DFT results

r²SCAN gives a Si dangling bond (backed by three C) with added F near the interface of Al2O3 on 4H-SiC(0001) (0.9 Å into the 4H-SiC from interface 1, the Si face, (0001), of 4H-SiC against Al2O3) (remark: one site in one model; the site was built around H, so may be tight; a lower structure may be missing; includes a wider rearrangement of the stack; not checked against measurements) a binding energy (positive if bound) relative to interstitial F 4.8 Å into the 4H-SiC (Fermi level at mid-gap of 4H-SiC) of 6.05 eV and a binding energy (positive if bound) relative to interstitial F 4.8 Å into the 4H-SiC (Fermi level at the CBM of 4H-SiC) of 4.27 eV.